Compound  Symmetry  System  Method  Average displacement of first-nearest-neighbor atoms away from the defect site [Å]  Greatest distance moved by any host atom [Å]
intermetallic TiNbCo4  F-43m, #216  neutral Nb vacancy, supercell of 24 atoms  PBEsol  -0.054  0.353
stishovite (SiO2)  -  neutral Si vacancy, biaxial ε_∥ = -3.6% on (001), 24 atoms/cell  PBE  0.094  0.125
InGa2AlO6 (indium gallium aluminum oxide)  R3, #146  neutral Al on the In site, supercell of 40 atoms  r2SCAN  -0.170  0.226
ordered W0.5Mo0.5N  P3m1, #156  neutral Mo vacancy (site 1 of 2), biaxial ε_∥ = -2% on (0001), 32 atoms/cell  PBE  0.009  0.178
SnBiSbTe4  C2/m, #12  neutral Sn vacancy, supercell of 42 atoms  rVV10  -0.088  0.166
Ba2Ag2CS  P-6m2  neutral Ba vacancy, 24-atom cell  PBEsol  -0.322  0.794
NbW2MoS8 (niobium tungsten molybdenum sulfide)  Pmm2, #25  neutral S vacancy (site 4 of 4), supercell of 24 atoms  PBE+D3(BJ)  -0.032  0.045
HfSnS4  Imma  neutral S vacancy (next to 1 Hf and 2 Sn), 24-atom cell  r2SCAN  0.143  0.445
LiAsSe2  C2/m, #12  neutral Se vacancy (6-fold site), supercell of 32 atoms  PBEsol  -0.046  0.418
Cs2FeCdC6N6  Fm-3m, #225  neutral C on the N site, supercell of 32 atoms  PBE  0.061  0.188
NbWTe4 (niobium tungsten telluride)  P-6m2, #187  neutral Te vacancy (next to 3 Nb), supercell of 24 atoms  rev-vdW-DF2  0.255  0.434
Sr2ZrTiO6 (strontium zirconium titanium oxide)  I4/m, #87  neutral Ti on the Zr site, supercell of 40 atoms  PBEsol  -0.090  0.134